Computed values

* gas-phase ligand-exchange reaction NbCl5 + SiH3N(CH3)2 → Nb(N(CH3)2)Cl4 + SiH3Cl: ωB97X-D3(BJ) reaction entropy at 298 K and 1 bar 1.0 J/(mol K), zero-point contribution to the reaction enthalpy -0.6 kJ/mol
* vitreous TiO2, one H2O molecule, at one cell's lowest site, centred 1.9 Å from the nearest atom of the undisturbed glass, closest contact H to O 1.45 Å, at rest: r2SCAN+rVV10 (remark: a learned potential made the glass; for the intact gas, which may also react with the glass) harmonic wavenumber of the guest with the glass held still (7th highest mode) 460 cm-1, harmonic wavenumber of the guest with the glass held still (8th highest mode) 360 cm-1, harmonic wavenumber of the guest with the glass held still (9th highest mode) 260 cm-1